Task: estimate the PBEsol on r2SCAN+rVV10 geometries result for a short-circuited Al(001)/BaTiO₃(001)/Al(001) capacitor with a tetragonal P4mm film (17 cation planes thick, ending in TiO2, fcc Al strained to fit the film, abrupt single-domain model) (remark: not checked against measurements; carriers spilled into the film in r2SCAN+rVV10, so barriers and fields reflect a pinned band edge, not the interface).
Answer: internal electric field along the film normal (positive along the polarization) 0.0 MV/cm

Q: What does RPBE on r2SCAN+rVV10 geometries give for a short-circuited SrRuO₃/BaTiO₃/SrRuO₃ (001) capacitor with a tetragonal P4mm film and SrO-terminated electrodes (17 cation planes thick, ending in TiO2, cubic perovskite SrRuO3 strained to fit the film, abrupt single-domain model, with Hf in place of all the outermost cations at its top interface, polarized toward the top interface) (remark: not checked against measurements; a band edge may be pinned at the Fermi level)?
A: The internal electric field along the film normal (positive along the polarization) is -2.2 MV/cm.

Q: What does r2SCAN+rVV10 give for a shorted FeCAP made of (001)-oriented Pca21 Hf₀.₅Zr₀.₅O₂ and W(110) electrodes (8 cation planes thick, ordered alloy, bcc W strained to fit the film, single domain, polarization counted from cubic fluorite, with Si in place of all the outermost cations at its top interface, polarized toward the top interface) (remark: not checked against measurements)?
A: The internal electric field along the film normal (positive along the polarization) is -1.7 MV/cm.

Q: What does RPBE on r2SCAN+rVV10 geometries give for a metal–ferroelectric–metal stack (P4mm BaTiO₃ (001) film, RuAl (001) electrodes with Ru termination, short-circuited) (BaO-terminated film of 17 cation planes, RuAl electrodes (CsCl structure) coherently strained to the film, sharp interfaces, monodomain) (remark: not checked against measurements; the electrode is strained by up to 5.9%; carriers spilled into the film in r2SCAN+rVV10, so barriers and fields reflect a pinned band edge, not the interface)?
A: The internal electric field along the film normal (positive along the polarization) is -0.6 MV/cm.

Task: estimate the TASK on r2SCAN+rVV10 geometries result for a short-circuited CoSi₂(001)/Hf₀.₅Zr₀.₅O₂(001)/CoSi₂(001) capacitor with a ferroelectric Pca2_1 film and Si-terminated electrodes (ordered-alloy film of 12 cation layers, fluorite-structure CoSi₂ strained to the film lattice, monodomain with sharp interfaces, polarization relative to the cubic fluorite phase) (remark: not checked against measurements; the electrode is strained by up to 5.1%).
Answer: internal electric field along the film normal (positive along the polarization) 0.1 MV/cm

Task: estimate the PBEsol on r2SCAN+rVV10 geometries result for a shorted VN/BaTiO₃/VN ferroelectric capacitor (tetragonal P4mm film, all layers (001)-oriented) (17 cation planes thick, ending in BaO, rock-salt VN strained to fit the film, abrupt single-domain model) (remark: not checked against measurements; carriers spilled into the film in r2SCAN+rVV10, so barriers and fields reflect a pinned band edge, not the interface).
Answer: internal electric field along the film normal (positive along the polarization) 1.5 MV/cm

Q: What does TASK on r2SCAN+rVV10 geometries give for the HfN/Al₀.₆₇Sc₀.₃₃N/HfN stack in short circuit ((0001)-oriented wurtzite film, N-terminated (111) electrodes) (8-cation-layer film, minority cations ordered in zigzag chains, NaCl-type HfN electrodes strained to the film's lattice, monodomain, sharp interfaces) (remark: not checked against measurements; an electrode reconstructed)?
A: The internal electric field along the film normal (positive along the polarization) is -5.4 MV/cm.

Task: estimate the r2SCAN+rVV10 result for the NbN/ZnO/NbN stack in short circuit ((0001)-oriented wurtzite film, N-terminated (111) electrodes) (8 cation layers thick, rock-salt NbN strained to match the film, abrupt interfaces, single domain) (remark: not checked against measurements; an electrode reconstructed; sensitive to the k-mesh; carriers spilled into the film in r2SCAN+rVV10, so barriers and fields reflect a pinned band edge, not the interface).
Answer: internal electric field along the film normal (positive along the polarization) 3.0 MV/cm

Task: estimate the RPBE on r2SCAN+rVV10 geometries result for the NiSi₂/AlN/NiSi₂ stack in short circuit ((0001)-oriented wurtzite film, Si-terminated (111) electrodes) (film thickness 8 cation planes, fluorite NiSi₂ electrodes strained to the film, sharp interfaces, single domain) (remark: not checked against measurements; the electrode is strained by up to 5.8%; an electrode reconstructed).
Answer: internal electric field along the film normal (positive along the polarization) 5.4 MV/cm

Task: estimate the RPBE on r2SCAN+rVV10 geometries result for a wurtzite GaN(0001) film sandwiched between two Ag(111) electrodes under short-circuit boundary conditions (8 cation layers, fcc silver pseudomorphic to the film, single ferroelectric domain, abrupt junctions) (remark: not checked against measurements).
Answer: internal electric field along the film normal (positive along the polarization) -4.5 MV/cm

Q: What does r2SCAN+rVV10 give for a shorted FeCAP made of (001)-oriented Pca21 Hf₀.₅Zr₀.₅O₂ and Mo(111) electrodes (8-cation-layer monodomain ordered-alloy film, abrupt interfaces, body-centered cubic molybdenum strained to match, cubic fluorite as the polarization reference) (remark: not checked against measurements; the electrode is strained by up to 6.3%; an electrode reconstructed)?
A: The internal electric field along the film normal (positive along the polarization) is 4.5 MV/cm.

Task: estimate the PBEsol on r2SCAN+rVV10 geometries result for a shorted capacitor of tetragonal (P4mm) KNbO3 (001) between VN(001) electrodes (17 cation planes thick, ending in KO, rock-salt VN strained to fit the film, abrupt single-domain model, polarity named as it started) (remark: not checked against measurements; the film lost most of its polarization as it relaxed; carriers spilled into the film in r2SCAN+rVV10, so barriers and fields reflect a pinned band edge, not the interface; rough, as the potential in the film isn't linear).
Answer: internal electric field along the film normal (positive along the polarization) -0.1 MV/cm

Task: estimate the TASK on r2SCAN+rVV10 geometries result for a shorted capacitor of tetragonal (P4mm) PbTiO3 (001) between RuO2-ended SrRuO3(001) electrodes (17 cation planes thick, ending in PbO, at -2% biaxial strain, cubic perovskite SrRuO3 strained to fit the film, abrupt single-domain model) (remark: not checked against measurements; sensitive to spin; carriers spilled into the film in r2SCAN+rVV10, so barriers and fields reflect a pinned band edge, not the interface).
Answer: internal electric field along the film normal (positive along the polarization) -6.2 MV/cm

Q: What does r2SCAN+rVV10 give for t-Hf₀.₅Zr₀.₅O₂(100) (space group P42/nmc) between Ti-terminated TiN(111) electrodes in short circuit (8 cation planes thick, ordered alloy, clamped to the polar phase's lattice, pseudocubic indices, fourfold axis in the plane along the polar phase's long axis, rock-salt TiN strained to fit the film, abrupt single-domain model) (remark: not checked against measurements)?
A: The magnitude of the film's internal electric field along the surface normal is 0.0 MV/cm.

Q: What does r2SCAN+rVV10 give for a short-circuited Fe(001)/BaTiO₃(001)/Fe(001) capacitor with a tetragonal P4mm film (17 cation planes with TiO₂ outermost, Fe in the bcc structure strained to the film's in-plane cell, sharp-interface monodomain model) (remark: not checked against measurements; carriers spilled into the film in r2SCAN+rVV10, so barriers and fields reflect a pinned band edge, not the interface)?
A: The internal electric field along the film normal (positive along the polarization) is -0.8 MV/cm.

Task: estimate the r2SCAN+rVV10 result for the short-circuited Pd/o-Hf₀.₅Zr₀.₅O₂/Pd heterostructure (polar Pca2_1 phase, all layers (111)-oriented) (single-domain ordered-alloy film of 6 cation layers, abrupt interfaces, fcc-Pd coherently strained to the film, cubic fluorite as the polarization reference) (remark: not checked against measurements).
Answer: internal electric field along the film normal (positive along the polarization) -1.2 MV/cm